DFT results

According to r2SCAN + harmonic transition-state theory, an O vacancy near the interface of SiO2 on Si0.75Ge0.25(001) strained to Si (0.1 Å into the amorphous SiO2 from interface 1, total charge +1, reaction: Si-H-Si → Si-Si + H on a nearby anion) (remark: one path at one site in one model; more than one step, with one saddle converged; only H's modes are counted; no tunnelling; not checked against measurements) has a kinetic isotope effect on the forward rate, hydrogen over deuterium (at 125 °C) of 2.4, a kinetic isotope effect on the forward rate, hydrogen over deuterium (at 400 °C) of 1.8, a kinetic isotope effect on the reverse rate, hydrogen over deuterium (at 125 °C) of 4.9 and a kinetic isotope effect on the reverse rate, hydrogen over deuterium (at 400 °C) of 2.6. At the r2SCAN + harmonic transition-state theory level, Al2O3/Si(001) interface with a nearby oxygen vacancy (6.7 Å into the amorphous Al2O3 from interface 1, the upper (001) face of Si against Al2O3, total charge +1, reaction: H in the O vacancy → the vacancy + H on a nearby anion) (remark: one path at one site in one model; only H's modes are counted; no tunnelling; not checked against measurements) shows a kinetic isotope effect on the forward rate, hydrogen over deuterium (at 125 °C) of 2.3, a kinetic isotope effect on the forward rate, hydrogen over deuterium (at 400 °C) of 1.7, a kinetic isotope effect on the reverse rate, hydrogen over deuterium (at 125 °C) of 3.5 and a kinetic isotope effect on the reverse rate, hydrogen over deuterium (at 400 °C) of 2.2.